RhCl(PF3)2 adsorbed on Rh(111) with an Cl precoverage of 6.4 nm⁻², A = 1.57 nm² | r2SCAN+rVV10//rev-vdW-DF2 (remark: the same calculation in rev-vdW-DF2 missed its lab check on clean surfaces; the slab's lower magnetic state isn't used) | adsorption energy E_ads (negative = bound) -2.14 eV